{"compound": "WSCl → WCl + S (gas phase)", "method": "B2GP-PLYP-D3(BJ)//ωB97X-D3(BJ)", "remark": "not checked against measurements", "bond dissociation energy (BDE) at 0 K [eV]": 5.72}
{"compound": "rhombohedral ZnInGaO4", "space_group": "R3m, #160", "system": "tantalum dopant on a gallium site (TaGa), ordered model, charge +2, no free-carrier scattering, 1e20 defects/cm³, averaged over directions", "method": "r2SCAN + T-matrix and Boltzmann transport", "remark": "this method missed its lab check on dopants that give free carriers; the defect's scattering is probably a little low; the real, disordered material conducts heat much less well", "phonon thermal conductivity at 300 K with mean free paths limited to 20 nm by boundary scattering [W/(m K)]": 4.88, "phonon thermal conductivity at 300 K with mean free paths limited to 100 nm by boundary scattering [W/(m K)]": 8.23, "phonon thermal conductivity at 300 K with mean free paths limited to 1000 nm by boundary scattering [W/(m K)]": 13.7}
{"compound": "polar orthorhombic (Pca21) ZrO2 with Zn on 3.12% of the cation sites and compensating vacancies on 1.56% of the O sites", "system": "(001) film at 0% biaxial strain, one quasi-random Zr31ZnO63 cell, single domain, axis 1 the long one and 3 along the polarization as counted from fluorite", "method": "LDA", "remark": "not checked against measurements", "C11 [GPa]": 375, "C22 [GPa]": 376, "C33 [GPa]": 370, "C23 [GPa]": 130, "C13 [GPa]": 123, "C12 [GPa]": 154}
{"compound": "Li–N pair (neutral atoms, isolated)", "system": "lowest electronic state found, head-on collision, by centre-of-mass energy", "method": "scalar-relativistic r2SCAN", "remark": "not checked against measurements", "distance of closest approach at 1 eV [Å]": 1.259, "distance of closest approach at 3 eV [Å]": 1.156, "distance of closest approach at 10 eV [Å]": 0.913, "distance of closest approach at 30 eV [Å]": 0.637, "distance of closest approach at 100 eV [Å]": 0.4208, "distance of closest approach at 300 eV [Å]": 0.274}
{"compound": "B4 ZnO", "system": "sulfur dopant on an oxygen site (SO), neutral, 1e20 defects/cm³", "method": "PBEsol (partly with r2SCAN force constants) + T-matrix and Boltzmann transport", "remark": "the same calculation in r2SCAN missed its lab check", "avg. phonon-defect scattering rate (ΔIFC only, f = 1.5 THz) [ns⁻¹]": 1.1, "avg. phonon-defect scattering rate (ΔIFC only, f = 2 THz) [ns⁻¹]": 6.9, "avg. phonon-defect scattering rate (ΔIFC only, f = 3 THz) [ns⁻¹]": 29, "avg. phonon-defect scattering rate (ΔIFC only, f = 4 THz) [ns⁻¹]": 24}
{"compound": "exit-channel complex of the protolysis Rh(CH2CHCH2)3(g) + H2O2(g) → Rh(CH2CHCH2)2(OOH)(g) + CH3CHCH2(g)", "system": "singlet", "method": "ωB97M-V//ωB97X-D3(BJ)", "remark": "not checked against measurements", "enthalpy change from the free reactants at 298 K [kJ/mol]": -15.6}
{"compound": "hydroxylated monoclinic HfO2(-111), with 2.3 terminal OH and 2.3 bridging OH per nm²", "system": "surface O atom (bonded to H and 2 Hf; 0.3 Å below the adsorbate-free surface's top heavy atom) beside intact adsorbed SF6, coverage 0.76 per nm²", "method": "r2SCAN+rVV10", "O-H bond distance [Å]": 0.96, "shortest O–Hf bond [Å]": 2.19, "max. O-Hf bond distance [Å]": 2.29}
{"compound": "bcc Mo Σ3 (112)[1-10] coherent twin boundary with Ta at the boundary", "system": "substituting for Mo, 8.22 solute atoms per nm²", "method": "PBEsol + Landauer transport", "remark": "the same calculation in r2SCAN missed its lab check on pure metals' clean boundaries; the solute hardly binds there; the solute's site lies off the boundary plane; may not be converged", "change in specific resistance relative to the clean grain boundary [fΩ m²]": 0.232, "Sharvin-corrected specific resistance [fΩ m²]": 0.881, "mean electron reflectance [%]": 52.2, "areal Landauer conductance [×10¹⁵ S/m²]": 0.5927}